Relaxed structures from a DFT study of an O vacancy near the interface of amorphous Al2O3 on ZnO(11-20)

They can include metastable forms and reference structures, such as a clean host or a free molecule. Learned potentials proposed many of the starting structures, and made any amorphous part.

A periodic cell (Al100O277Zn128, charge +1, net moment 1 μB), relaxed in HSE06:
505
Lattice="11.2082 10.4233 0 -11.2082 10.4233 0 0 0 24.4161" pbc="T T T"
Zn -3.624 12.6 0.226
Zn 7.392 13.208 0.215
Zn 7.602 7.256 0.439
O 7.574 10.374 0.443
O -3.667 10.47 0.425
Zn -3.67 7.14 0.533
O -7.252 7.192 0.503
O 3.999 7.197 0.53
O -1.294 1.693 0.591
Zn 3.837 5.191 0.597
Zn -1.696 10.12 0.568
Zn 9.515 10.182 0.552
O -1.427 12.101 0.601
Zn 3.822 15.621 0.612
O 1.889 4.629 0.741
O -3.686 4.87 0.662
O 1.862 15.06 0.746
Zn 1.884 2.633 0.786
O -1.7 7.229 0.8
Zn 1.986 7.908 0.758
O -9.196 9.812 0.808
O 2.025 9.804 0.817
O -7.395 12.516 0.795
O 3.782 12.52 0.82
Zn 1.87 13.069 0.801
O -3.71 15.779 0.767
O -1.661 17.747 0.784
Zn 1.989 18.338 0.767
Zn -1.798 5.151 0.902
Zn -7.46 10.508 0.894
Zn 3.759 10.511 0.904
Zn -1.804 15.652 0.908
O -4.449 12.593 2.137
O 6.737 12.609 2.131
Zn -6.353 7.837 2.242
Zn -4.462 10.525 2.228
Zn 6.781 10.587 2.179
Zn -0.801 2.481 2.28
O 4.716 4.639 2.287
Zn -4.599 5.16 2.344
O -4.534 7.168 2.316
Zn 4.859 7.855 2.255
O -6.317 9.836 2.31
O -0.832 9.751 2.319
O 4.918 9.823 2.311
O 10.38 9.788 2.33
Zn -10.177 10.408 2.336
Zn 1.031 10.387 2.341
Zn -0.823 12.906 2.281
O 4.705 15.075 2.284
Zn -4.608 15.454 2.35
O 1.113 1.972 2.398
O -0.778 4.491 2.382
O 1.13 7.182 2.426
Zn -0.747 7.791 2.397
O 1.074 12.381 2.392
Zn -6.345 13.074 2.368
Zn 4.861 13.111 2.38
O -0.808 14.913 2.365
O 1.113 17.609 2.43
Zn -0.741 18.266 2.402
Zn 1.056 5.23 2.453
Zn 1.036 15.661 2.459
O -3.6 9.812 3.844
O 7.595 9.812 3.83
Zn 7.634 13.037 3.848
O -1.718 1.96 3.936
O -3.601 4.584 3.937
O -7.291 7.228 3.889
O 3.948 7.217 3.876
Zn -3.58 7.809 3.894
Zn 7.613 7.856 3.943
Zn 3.921 10.411 3.946
Zn 9.487 10.407 3.948
O -7.27 12.394 3.943
O -1.713 12.365 3.939
O 3.925 12.395 3.941
Zn -3.568 12.995 3.875
O -3.615 14.99 3.938
Zn 2.055 2.578 4.005
O 2.031 4.563 4.006
Zn -1.728 5.171 4
Zn 3.87 5.237 3.969
O -1.714 7.152 3.988
Zn 2.054 7.839 4.013
O -9.176 9.815 3.977
O 2.044 9.808 3.975
Zn -7.3 10.402 3.951
Zn -1.714 10.379 3.954
Zn 2.043 12.998 3.994
O 2.017 14.981 3.998
Zn -1.739 15.595 3.992
Zn 3.863 15.674 3.958
O -1.764 17.579 3.959
Zn 2.046 18.269 4.015
O 6.717 7.176 5.547
Zn -6.359 7.796 5.546
O 4.849 9.775 5.55
Zn -4.488 10.383 5.526
Zn 6.714 10.409 5.518
O -4.482 12.372 5.51
O 6.726 12.386 5.495
O 4.825 15.006 5.547
O 1.107 1.952 5.609
Zn -0.766 2.565 5.56
O -0.767 4.545 5.595
O 4.828 4.572 5.556
Zn -4.508 5.209 5.56
Zn 1.095 5.179 5.633
O -4.487 7.189 5.556
O 1.122 7.162 5.615
Zn -0.761 7.773 5.595
Zn 4.845 7.803 5.552
O -6.36 9.774 5.551
O -0.771 9.758 5.572
O 10.421 9.757 5.565
Zn -10.122 10.393 5.596
Zn 1.1 10.392 5.598
O 1.109 12.374 5.606
Zn -6.349 13.007 5.575
Zn -0.764 12.982 5.563
Zn 4.858 13.023 5.564
O -0.779 14.968 5.581
Zn -4.514 15.616 5.574
Zn 1.09 15.602 5.628
O 1.095 17.584 5.61
Zn -0.779 18.199 5.582
O -3.562 4.535 7.147
O -3.552 9.748 7.139
O 7.648 9.747 7.126
Zn -3.541 12.965 7.149
Zn 7.665 12.976 7.136
O -3.561 14.951 7.15
O -1.676 1.92 7.19
Zn 2.053 2.558 7.233
O 2.042 4.54 7.233
Zn -1.689 5.147 7.237
Zn 3.904 5.169 7.202
O -1.683 7.131 7.213
O -7.289 7.155 7.17
O 3.928 7.151 7.17
Zn -3.552 7.769 7.195
Zn 2.052 7.773 7.245
Zn 7.653 7.772 7.203
O -9.171 9.752 7.199
O 2.046 9.754 7.203
Zn -7.299 10.379 7.173
Zn -1.681 10.358 7.229
Zn 3.914 10.388 7.173
Zn 9.52 10.362 7.225
O -1.671 12.343 7.193
O -7.281 12.364 7.177
O 3.932 12.37 7.171
Zn 2.056 12.984 7.229
O 2.039 14.965 7.226
Zn -1.688 15.567 7.234
Zn 3.905 15.597 7.194
O -1.692 17.551 7.202
Zn 2.043 18.195 7.235
Zn -0.732 2.511 8.818
O -0.749 4.493 8.841
O 4.848 4.532 8.81
Zn -4.489 5.151 8.767
O -4.471 7.132 8.841
O 6.736 7.129 8.839
Zn -0.734 7.74 8.825
Zn -6.345 7.763 8.797
Zn 4.864 7.765 8.801
O -6.346 9.739 8.768
O 4.864 9.74 8.766
Zn -4.467 10.34 8.79
Zn 6.742 10.345 8.784
Zn -10.1 10.364 8.831
Zn 1.112 10.367 8.833
O -4.45 12.327 8.78
O 6.759 12.33 8.772
Zn -0.728 12.933 8.821
Zn -6.315 12.97 8.788
Zn 4.895 12.976 8.784
O -0.749 14.916 8.837
O 4.846 14.959 8.806
Zn -4.488 15.57 8.771
Zn -0.738 18.162 8.816
O -0.755 20.141 8.844
O 1.151 1.925 8.869
Zn 1.116 5.126 8.877
O 1.14 7.114 8.873
O -0.749 9.72 8.85
O 1.156 12.35 8.866
Zn 1.118 15.55 8.873
O 1.135 17.538 8.868
O -3.542 4.483 10.332
O -3.54 14.904 10.333
O -1.621 1.824 10.445
Zn 3.917 5.13 10.44
O -7.247 7.114 10.425
O -1.647 7.064 10.428
O 3.962 7.113 10.425
O -9.161 9.706 10.408
O -3.511 9.675 10.365
O 2.051 9.707 10.409
O 7.694 9.674 10.359
Zn -7.304 10.363 10.373
Zn 3.907 10.367 10.371
O -1.618 12.248 10.448
O -7.219 12.351 10.405
O 3.992 12.353 10.401
Zn -3.48 12.921 10.381
Zn 7.726 12.923 10.376
Zn 3.918 15.555 10.438
O -1.649 17.486 10.421
Zn 2.117 2.531 10.495
O 2.046 4.526 10.499
Zn -1.666 5.068 10.501
Zn -3.514 7.708 10.466
Zn 2.091 7.741 10.475
Zn 7.693 7.708 10.467
Zn 2.119 12.956 10.492
O 2.046 14.95 10.494
Zn -1.664 15.491 10.499
Zn 2.089 18.164 10.47
Zn 9.572 10.25 10.553
Zn -1.634 10.25 10.557
O -6.282 9.726 11.93
O 4.925 9.726 11.928
Zn -0.581 2.365 12.025
Zn -4.401 5.079 12.013
O -4.41 12.252 12.048
O 6.797 12.254 12.045
Zn -0.58 12.788 12.029
Zn -4.4 15.5 12.014
O -0.683 4.344 12.088
Zn -0.747 7.609 12.091
Zn -6.334 7.732 12.07
Zn 4.874 7.733 12.072
Zn -4.393 10.219 12.07
Zn 6.815 10.22 12.066
O 1.304 12.209 12.149
Zn -6.32 12.908 12.08
Zn 4.888 12.91 12.08
O -0.683 14.767 12.086
O -6.307 14.933 12.091
O 4.901 14.935 12.09
Zn -0.749 18.031 12.087
O 1.303 1.785 12.152
Zn 1.157 5.086 12.232
O -4.472 7.065 12.243
O 6.735 7.063 12.239
O 1.22 7.151 12.244
O -0.686 9.594 12.218
Zn -10.008 10.233 12.154
Zn 1.202 10.233 12.155
Zn 1.157 15.51 12.228
O 1.219 17.573 12.24
O -0.688 20.015 12.212
O -3.194 4.123 13.136
O -3.192 14.544 13.135
O -1.983 6.505 13.217
O -3.136 9.256 13.194
O 8.071 9.253 13.187
O -8.543 9.402 13.22
O 2.666 9.402 13.222
O -1.987 16.926 13.21
O 2.469 4.169 13.398
O 3.75 6.775 13.409
O -7.482 12.022 13.383
O -1.905 11.954 13.431
O 3.724 12.022 13.382
O 9.301 11.955 13.427
Al -3.45 12.866 13.438
Al 7.757 12.868 13.436
O 2.468 14.592 13.392
O 3.749 17.199 13.408
Al -7.057 10.316 13.509
Al 4.152 10.316 13.507
Al 4.005 5.02 13.594
Al -3.351 7.558 13.592
Al 7.855 7.555 13.589
Al 2.286 7.752 13.593
Al 4.003 15.444 13.593
Al 2.285 18.174 13.589
Al -1.547 4.818 13.653
Al -1.547 15.241 13.652
Al 2.178 2.396 13.759
Al 2.176 12.823 13.754
Al -1.622 9.943 13.914
Al 9.583 9.939 13.91
O 0.571 2.871 14.37
O 0.208 5.543 14.36
O 0.568 13.296 14.366
O 0.205 15.967 14.359
O -5.682 9.983 14.471
O 5.528 9.984 14.467
O -0.123 0.263 14.619
O -0.121 10.689 14.628
O -1.277 8.343 14.847
O -4.426 12.427 14.827
O 6.781 12.428 14.825
O -1.282 18.76 14.842
Al -0.82 1.951 14.853
Al -0.819 12.376 14.858
O -6.294 14.644 14.858
O 4.909 14.639 14.857
O -1.69 3.708 15.086
O 1.349 8.12 15.095
O -1.692 14.131 15.087
O 1.348 18.543 15.092
Al -0.076 7.069 15.155
Al -0.076 17.492 15.157
Al 1.277 4.345 15.305
O -3.692 7.331 15.343
O 7.508 7.325 15.339
Al 1.272 14.768 15.306
Al -4.427 10.695 15.387
Al 6.779 10.695 15.386
O -2.666 10.386 15.53
O 8.54 10.386 15.521
O 2.732 5.556 15.714
Al -10.232 9.858 15.717
Al 0.975 9.857 15.725
O -8.802 10.798 15.739
O 2.729 15.976 15.708
O 2.514 2.994 15.781
O 2.41 10.788 15.755
O 2.508 13.414 15.781
Al 6.142 13.65 15.953
Al -5.061 13.651 15.953
Al 3.776 4.166 16.257
O -4.361 4.864 16.26
O -6.238 7.71 16.338
O 4.968 7.719 16.342
Al -2.241 7.82 16.285
Al 3.771 14.585 16.255
O -4.353 15.286 16.262
Al -2.248 18.234 16.279
Al -4.904 6.537 16.438
Al 6.294 6.533 16.44
O -1.084 1.828 16.612
O -0.921 6.661 16.645
O -1.084 12.256 16.619
O -0.926 17.079 16.644
Al -1.244 3.583 16.789
Al -1.251 14.01 16.791
O 0.357 4.37 16.886
Al -8.058 11.947 16.86
Al 3.146 11.946 16.867
O -6.566 13.132 16.95
O 4.638 13.128 16.949
O 0.351 14.794 16.886
Al 3.429 6.756 16.984
Al 3.428 17.172 16.981
O -4.883 10.503 17.071
O 6.325 10.5 17.071
Al -1.768 10.627 17.091
Al 9.44 10.622 17.083
O -0.137 9.751 17.227
O -0.135 20.167 17.216
O -3.946 13.177 17.356
O 7.257 13.177 17.355
O 4.543 5.39 17.47
O 4.526 15.802 17.475
Al -6.199 9.136 17.613
Al 5.008 9.141 17.619
O 1.715 6.831 17.728
O -2.512 8.798 17.704
O 8.695 8.797 17.692
O 1.712 17.248 17.725
Al -3.803 4.576 17.916
O -7.277 10.512 17.855
O 3.937 10.521 17.872
Al -3.801 15 17.919
Al 0.174 5.926 17.975
O -4.018 6.579 18.016
Al 0.17 16.344 17.978
O -4.019 17.005 18.015
O -2.038 4.434 18.147
Al -4.199 11.691 18.222
Al 7.011 11.689 18.221
O -2.039 14.851 18.161
O -7.366 7.923 18.392
O 3.841 7.928 18.399
O -9.067 12.058 18.438
O 2.13 12.053 18.444
O -2.544 11.179 18.629
O 8.666 11.176 18.619
O 2.766 4.197 18.88
Al -3.633 8.081 18.886
Al 7.574 8.089 18.876
Al -0.133 9.069 18.883
O 2.757 14.602 18.893
Al -0.131 19.48 18.868
Al 4.5 4.5 19.021
Al 4.492 14.912 19.025
Al 1.306 3.093 19.094
O -0.525 7.341 19.125
Al 2.327 7.683 19.143
O -5.084 9.092 19.133
O 6.123 9.098 19.143
Al 1.297 13.504 19.109
O -0.533 17.754 19.124
Al 2.331 18.099 19.139
Al -8.398 10.586 19.181
Al 2.81 10.589 19.192
O -4.956 14.595 19.24
O 6.248 14.596 19.237
O -9.6 9.27 19.306
O 1.606 9.278 19.318
O -0.358 2.419 19.357
O 0.352 4.786 19.403
O -0.367 12.832 19.386
O 0.347 15.198 19.406
Al -1.262 3.968 19.736
Al -1.265 14.388 19.751
O -4.933 11.899 19.907
O 6.272 11.902 19.906
Al -1.551 11.713 20.09
Al 9.673 11.719 20.069
O -0.844 9.987 20.237
O 10.371 9.985 20.212
O -2.58 2.79 20.334
Al -5.514 10.26 20.413
Al 5.691 10.268 20.422
O -2.582 13.212 20.372
O 2.183 6.672 20.491
O -3.05 7.718 20.516
O 8.155 7.732 20.504
Al -4.268 13.551 20.521
Al 6.945 13.551 20.511
O 2.185 17.08 20.48
Al -1.397 6.939 20.622
O -7.311 10.328 20.641
Al -1.406 17.364 20.628
Al 2.349 4.837 20.661
O 3.89 10.332 20.658
Al 2.341 15.247 20.666
O 4.211 4.766 20.768
O 4.201 15.171 20.774
O 1.756 3.084 20.857
O -1.778 5.228 20.911
O 1.74 13.495 20.877
O -1.777 15.648 20.93
O -4.345 4.362 21.817
O -0.19 7.532 21.783
O -4.599 9.626 21.79
O 6.618 9.664 21.808
O -4.333 14.802 21.817
O -0.18 17.964 21.769
O -1.04 1.268 21.971
Al -0.362 10.014 21.989
O -9.837 10.629 22.018
O -1.094 11.677 22.018
Al -0.336 20.45 21.957
Al 5.29 5.115 22.096
Al -4.113 7.804 22.103
Al 7.095 7.837 22.081
O 1.347 10.622 22.051
Al 5.28 15.519 22.1
Al 1.616 17.514 22.136
Al 1.623 2.013 22.18
O -5.74 6.855 22.185
O 5.474 6.877 22.177
Al 1.613 7.089 22.154
Al 1.602 12.428 22.202
Al -8.088 10.135 22.314
Al 3.114 10.14 22.335
O 1.894 5.284 22.362
O 1.873 15.704 22.362
Al -2.6 4.922 22.501
O -8.28 8.294 22.518
Al -2.612 15.36 22.521
O 2.929 8.297 22.553
O -7.949 12.026 22.706
O 3.241 12.026 22.721
O -2.823 6.742 22.848
O -2.803 17.21 22.821
O -2.462 3.314 23.244
Al -1.07 2.311 23.404
Al -6.631 7.955 23.401
Al 4.592 7.977 23.411
O -1.046 9.193 23.407
O -5.155 12.022 23.401
Al -1.096 12.76 23.424
O -2.505 13.787 23.389
O -1.017 19.658 23.382
O 0.692 2.892 23.463
O -0.885 5.294 23.544
Al -0.934 7.324 23.54
O -6.7 9.823 23.54
O 4.524 9.853 23.544
Al -4.873 10.19 23.522
O 6.06 12.089 23.497
O 0.658 13.284 23.492
O -6.585 14.633 23.486
O 4.604 14.632 23.497
Al -0.912 17.809 23.524
Al 6.371 10.252 23.557
Al -6.677 12.857 23.6
Al 4.498 12.86 23.628
O -0.898 15.738 23.552
Al 0.868 5.002 23.722
Al 0.856 15.476 23.736
O -4.775 8.312 23.841
O 6.416 8.331 23.843
O 0.9 6.956 23.911
O 0.904 17.398 23.902
